When CB electrons in GaK$_2$NaP$_2$ (Ibam, orthorhombic) is calculated with r²SCAN+SOC, the thermoelectric power at 600 K and a carrier density of 1e+18 cm⁻³ is -666 μV K⁻¹, the thermoelectric power at 600 K and a carrier density of 1e+19 cm⁻³ is -468 μV K⁻¹, the thermoelectric power at 600 K and a carrier density of 1e+20 cm⁻³ is -282 μV K⁻¹ and the thermoelectric power at 600 K and a carrier density of 1e+21 cm⁻³ is -135 μV K⁻¹.

We ran HSE06+SOC on CB electrons in O$_6$SnTa$_2$ (C2/m, monoclinic) and found that its maximum PF/τ at room temperature is 11 ×10¹⁰ W/(m K² s), its maximum PF/τ at 600 K is 23 ×10¹⁰ W/(m K² s) and its maximum PF/τ at 900 K is 33 ×10¹⁰ W/(m K² s).

When CB electrons in MgO$_6$Pt$_3$ (Cmmm, orthorhombic) is calculated with HSE06+SOC, the thermoelectric power at 600 K and a carrier density of 1e+18 cm⁻³ is -761 μV K⁻¹, the thermoelectric power at 600 K and a carrier density of 1e+19 cm⁻³ is -563 μV K⁻¹, the thermoelectric power at 600 K and a carrier density of 1e+20 cm⁻³ is -366 μV K⁻¹ and the thermoelectric power at 600 K and a carrier density of 1e+21 cm⁻³ is -182 μV K⁻¹.

We ran r²SCAN and r²SCAN+rVV10 on AuBrF$_6$ (P2$_1$, monoclinic) (remark: signs depend on the cell's orientation) and found that its electronic part of the linear electro-optic coefficient r$_{12}$ is 1.64 pm/V, its electronic part of the linear electro-optic coefficient r$_{32}$ is 1.16 pm/V, its electronic part of the linear electro-optic coefficient r$_{43}$ is 0.82 pm/V, its electronic part of the linear electro-optic coefficient r$_{63}$ is -0.69 pm/V, its electronic part of the linear electro-optic coefficient r$_{61}$ is 1.07 pm/V and its electronic part of the linear electro-optic coefficient r$_{22}$ is 1.03 pm/V.

We ran r2SCAN on Nb$_3$S$_6$Sn (P6$_3$/mcm, hexagonal) and found that its calculated electronic band gap E$_g$ with SOC included is 0.00 eV.

We ran r2SCAN on F$_7$GeIn (P2$_1$, monoclinic) and found that its C11 is 88.4 GPa, its C12 is 38.6 GPa, its C13 is 27.9 GPa, its C22 is 101 GPa, its C23 is 27.5 GPa and its C33 is 119 GPa.

When LaRuSi$_2$ (P2$_1$/m, monoclinic) is calculated with r2SCAN, the phonon energy ħω below which 50% of the resistivity ρ(77 K) arises is 14 meV.

We ran HSE06+SOC on CB electrons in naldrettite (Pd$_2$Sb) and found that its thermoelectric power at room temperature and a carrier density of 1e+18 cm⁻³ is -4 μV K⁻¹, its thermoelectric power at room temperature and a carrier density of 1e+19 cm⁻³ is -4 μV K⁻¹, its thermoelectric power at room temperature and a carrier density of 1e+20 cm⁻³ is -4 μV K⁻¹ and its thermoelectric power at room temperature and a carrier density of 1e+21 cm⁻³ is 0 μV K⁻¹.

When Cs3(NH3)4F3 (I-43d) is calculated with r2SCAN, the first moment of the normalized cesium partial phonon density of states is 56 cm⁻¹, the first moment of the normalized nitrogen partial phonon density of states is 463 cm⁻¹, the first moment of the normalized hydrogen partial phonon density of states is 1732 cm⁻¹ and the first moment of the normalized fluorine partial phonon density of states is 165 cm⁻¹.

When NSbSr$_4$Te (Cmcm, orthorhombic) is calculated with r²SCAN+rVV10 (remark: without LO-TO splitting), the maximum zone-center phonon frequency (no LO-TO splitting) is 438 cm⁻¹.

We ran r2SCAN on orthorhombic chrome carbide (at 600 K) (remark: metallic, and in good metals electrons carry most of the heat; the lattice part leaves out scattering by electrons, so may be too high) and found that its phononic part of the thermal conductivity for heat flow along the crystallographic a axis is 5.6 W m-1 K-1, its lattice thermal conductivity κ$_l$ in the b direction is 12 W m-1 K-1 and its phonon thermal conductivity parallel to c is 5.2 W m-1 K-1.

When BiO$_4$Sc (Cmmm, orthorhombic) is calculated with r2SCAN, the highest LO frequency of the IR-active modes is 709 cm⁻¹.

When LaLiSn$_2$ (Cmcm, orthorhombic) is calculated with PBEsol+SOC, the ħω_p,a is 3.4 eV, the plasma energy ħω_p in the b direction is 1.7 eV and the plasma energy along the c axis is 3.4 eV.

We ran HSE06+SOC on holes in BaSnSi2O6 (Cmcm) (remark: The holes are so heavy that they may hop rather than move in bands, which the calculation assumes) and found that its maximum PF/τ at room temperature is 11 ×10¹⁰ W/(m K² s), its maximum PF/τ at 600 K is 20 ×10¹⁰ W/(m K² s) and its maximum PF/τ at 900 K is 25 ×10¹⁰ W/(m K² s).

When MnO$_8$Sr$_4$Ti (Cmmm, orthorhombic) (at 600 K) is calculated with r²SCAN+U, the a-axis κ$_{ph}$ within one 100 nm crystallite is 3.5 W m-1 K-1, the b-axis lattice thermal conductivity of a single 100 nm grain is 2.4 W m-1 K-1 and the κ$_L$ along c in a single 100 nm grain is 3.4 W m-1 K-1.

When K2ReH9 (P-62m) is calculated with r2SCAN, the highest electromechanical coupling k² in the thickness-shear mode is 3.9 %, the maximum effective transverse piezoelectric coefficient e$_{31}$,f is 0.22 C/m² and the maximum piezoelectric energy-harvesting figure of merit (FOM) is 0.77 GPa.